tetragonal ordered YTa₀.₅Nb₀.₅Ge in P4̄m2, No. 115 by r²SCAN → reflectance at a wavelength of 450 nm 50 %, reflectance at a wavelength of 550 nm 46 %, reflectance at a wavelength of 633 nm 48 %, reflectance at a wavelength of 650 nm 49 %
monoclinic La₃Rh₇P₄ in C2/m, No. 12 by r²SCAN → reflectance at a wavelength of 450 nm 46 %, reflectance at a wavelength of 550 nm 48 %, reflectance at a wavelength of 633 nm 51 %, reflectance at a wavelength of 650 nm 51 %
monoclinic CaAu₇In₂Si₂ in C2/m, No. 12 by r²SCAN → reflectance at a wavelength of 450 nm 58 %, reflectance at a wavelength of 550 nm 63 %, reflectance at a wavelength of 633 nm 65 %, reflectance at a wavelength of 650 nm 66 %
monoclinic SrMg₃Rh in P2₁/m, No. 11 by r²SCAN → reflectance at a wavelength of 450 nm 60 %, reflectance at a wavelength of 550 nm 61 %, reflectance at a wavelength of 633 nm 67 %, reflectance at a wavelength of 650 nm 68 %
Sr2AgGa in P4/mmm by r²SCAN → reflectance at a wavelength of 450 nm 52 %, reflectance at a wavelength of 550 nm 58 %, reflectance at a wavelength of 633 nm 58 %, reflectance at a wavelength of 650 nm 55 %
hexagonal YCu₃Al₂ in P6/mmm, No. 191 by r²SCAN → reflectance at a wavelength of 450 nm 38 %, reflectance at a wavelength of 550 nm 40 %, reflectance at a wavelength of 633 nm 56 %, reflectance at a wavelength of 650 nm 59 %
Ba3Zn2Bi4 in C2/m by r2SCAN+rVV10 → reflectance at a wavelength of 450 nm 46 %, reflectance at a wavelength of 550 nm 44 %, reflectance at a wavelength of 633 nm 45 %, reflectance at a wavelength of 650 nm 45 %
tetragonal YCu₂GeSi in I4mm, No. 107 by r²SCAN → reflectance at a wavelength of 450 nm 49 %, reflectance at a wavelength of 550 nm 47 %, reflectance at a wavelength of 633 nm 52 %, reflectance at a wavelength of 650 nm 52 %
Y2Cu2GeSi in P-6m2 by r²SCAN → reflectance at a wavelength of 450 nm 34 %, reflectance at a wavelength of 550 nm 47 %, reflectance at a wavelength of 633 nm 61 %, reflectance at a wavelength of 650 nm 62 %
orthorhombic BaAu₂AsSe₄ in I222, No. 23 by r2SCAN+rVV10 → reflectance at a wavelength of 450 nm 27 %, reflectance at a wavelength of 550 nm 31 %, reflectance at a wavelength of 633 nm 34 %, reflectance at a wavelength of 650 nm 35 %
monoclinic TiTa₂W₂Mo₄ in C2/m, No. 12 by r²SCAN → reflectance at a wavelength of 450 nm 56 %, reflectance at a wavelength of 550 nm 57 %, reflectance at a wavelength of 633 nm 59 %, reflectance at a wavelength of 650 nm 59 %
monoclinic AgF in P2₁/m, No. 11 by r²SCAN → reflectance at a wavelength of 450 nm 15 %, reflectance at a wavelength of 550 nm 16 %, reflectance at a wavelength of 633 nm 17 %, reflectance at a wavelength of 650 nm 17 %
cubic Y₂MgAg in Fm3̄m, No. 225 by r²SCAN → reflectance at a wavelength of 450 nm 43 %, reflectance at a wavelength of 550 nm 46 %, reflectance at a wavelength of 633 nm 50 %, reflectance at a wavelength of 650 nm 50 %
monoclinic Sc₃Au₄Ga₂ in C2/m, No. 12 by r²SCAN → reflectance at a wavelength of 450 nm 45 %, reflectance at a wavelength of 550 nm 48 %, reflectance at a wavelength of 633 nm 49 %, reflectance at a wavelength of 650 nm 50 %
monoclinic Zr₄Ir₃Pd in Pm, No. 6 by r²SCAN → reflectance at a wavelength of 450 nm 51 %, reflectance at a wavelength of 550 nm 49 %, reflectance at a wavelength of 633 nm 50 %, reflectance at a wavelength of 650 nm 50 %
AgGa2Al2 in R-3m by r²SCAN → reflectance at a wavelength of 450 nm 90 %, reflectance at a wavelength of 550 nm 90 %, reflectance at a wavelength of 633 nm 90 %, reflectance at a wavelength of 650 nm 90 %
orthorhombic Pt₂AuIn in Pmmm, No. 47 by r²SCAN → reflectance at a wavelength of 450 nm 53 %, reflectance at a wavelength of 550 nm 54 %, reflectance at a wavelength of 633 nm 57 %, reflectance at a wavelength of 650 nm 59 %
YPtAuZn in R3m by r²SCAN → reflectance at a wavelength of 450 nm 48 %, reflectance at a wavelength of 550 nm 56 %, reflectance at a wavelength of 633 nm 68 %, reflectance at a wavelength of 650 nm 68 %
hexagonal V₂AsN in P6₃/mmc, No. 194 by r²SCAN → reflectance at a wavelength of 450 nm 50 %, reflectance at a wavelength of 550 nm 59 %, reflectance at a wavelength of 633 nm 57 %, reflectance at a wavelength of 650 nm 57 %
cubic Ba₆Sr₂RhAu in Fm3̄m, No. 225 by r²SCAN → reflectance at a wavelength of 450 nm 44 %, reflectance at a wavelength of 550 nm 48 %, reflectance at a wavelength of 633 nm 56 %, reflectance at a wavelength of 650 nm 57 %
tetragonal Sr₃YAg₄ in P4/mmm, No. 123 by r²SCAN → reflectance at a wavelength of 450 nm 44 %, reflectance at a wavelength of 550 nm 41 %, reflectance at a wavelength of 633 nm 35 %, reflectance at a wavelength of 650 nm 36 %
SrLaTe2 in R-3m by r2SCAN+rVV10 → reflectance at a wavelength of 450 nm 20 %, reflectance at a wavelength of 550 nm 12 %, reflectance at a wavelength of 633 nm 12 %, reflectance at a wavelength of 650 nm 12 %
monoclinic Ti₂S₃ in P2₁/m, No. 11 by r²SCAN → reflectance at a wavelength of 450 nm 29 %, reflectance at a wavelength of 550 nm 31 %, reflectance at a wavelength of 633 nm 29 %, reflectance at a wavelength of 650 nm 28 %
trigonal YAg₃Zn₈ in P3m1, No. 156 by r²SCAN → reflectance at a wavelength of 450 nm 62 %, reflectance at a wavelength of 550 nm 65 %, reflectance at a wavelength of 633 nm 70 %, reflectance at a wavelength of 650 nm 70 %